{"formula": "manganese monoxide", "sg": "Cmc2_1", "case": "biaxial ε_∥ = -2%, (001) plane", "experimental value": "unstrained MnO (Fm-3m): ordered moment = 5 μB (for Mn, neutron diffraction)", "xc": "vdW-DF-cx", "maximum local spin moment [μ_B]": 4.157}
{"formula": "GeC", "sg": "P-6m2", "xc": "HSEsol", "computed bandgap energy [eV]": 1.19}
{"formula": "ordered Sn0.5Ge0.25Si0.25", "sg": "Pmm2", "xc": "PET-OMat-S (machine-learned potential)", "Debye temperature (elastic) [K]": 260.6}
{"formula": "CaPd3Au2", "sg": "P6/mmm", "xc": "MS-B86bl", "formation energy per atom [eV atom⁻¹]": -0.47}
{"formula": "Mo2CSi", "sg": "P6_3/mmc", "case": "in the unit cell of Ti2CSi", "xc": "HSE06", "density of states within about 0.2 eV of the Fermi energy [states/eV per atom]": 0.484}
{"formula": "InAl4P5", "sg": "R3m", "case": "+1% biaxial strain in the (0001) plane, other dimensions held", "xc": "PBEsol", "computed bandgap energy [eV]": 1.10}
{"formula": "ordered W0.5Mo0.5O3", "sg": "R3m", "case": "[0001] axis strained by +2%, remaining dimensions unchanged", "xc": "HSE06", "computed bandgap energy [eV]": 3.56}
{"formula": "AgWNbTi", "sg": "Pmmm", "xc": "r²SCAN+SOC", "density of states within about 0.2 eV of the Fermi energy [states/eV per atom]": 0.864, "average Fermi velocity [10⁵ m/s]": 3.480}
{"formula": "Mg2TaN3", "sg": "C2/c", "xc": "r2SCAN", "lowest q = 0 optical phonon frequency ν_opt (minus sign if imaginary) [cm⁻¹]": 118.5, "lattice thermal conductivity (κ_xx + κ_yy + κ_zz)/3 at 300 K [W/m-K]": 22.75, "orientation-averaged phonon thermal conductivity at 300 K for isotopically pure material [W/m-K]": 22.95}
{"formula": "Cd2PbRb2Te4", "sg": "C2/m", "case": "in the unit cell of Rb2PbCd2Se4", "xc": "HSE06", "computed bandgap energy [eV]": 1.65}
{"formula": "WZnRa2O6", "sg": "Fm-3m", "xc": "PBEsol", "lowest q = 0 optical phonon frequency ν_opt (minus sign if imaginary) [cm⁻¹]": 97.46}
{"formula": "ZrRb2ClI3Br2", "sg": "Cm", "case": "[001] axis strained by +3%, remaining dimensions unchanged", "xc": "vdW-DF3-opt2", "computed E_g (direct) [eV]": 1.890}
{"formula": "Cu6Ge2S", "sg": "P-62m", "xc": "r2SCAN", "crystallographic density D_x [g/cc]": 7.664, "a [Å]": 6.730, "unit-cell parameter c [Å]": 3.086, "Cu-site bond distance averaged over the first neighbor shell [Å]": 2.699}
{"formula": "Zr3SSe5", "sg": "P3m1", "case": "+2% biaxial strain in the (0001) plane", "xc": "GFN1-xTB (tight binding)", "remark": "doubtful: it relaxed to a cell whose proportions differ from the given one's by over 8%; without LO-TO splitting", "highest Γ-point phonon frequency [cm⁻¹]": 239}
{"formula": "Rh2Re", "sg": "Cmcm", "xc": "vdW-DF3-opt1", "density of states within about 0.2 eV of the Fermi energy [states/eV per atom]": 0.644}
{"formula": "Ti4AsPS4", "sg": "P2/m", "xc": "r²SCAN+D3(BJ)", "V/N [Å^3/atom]": 17.9}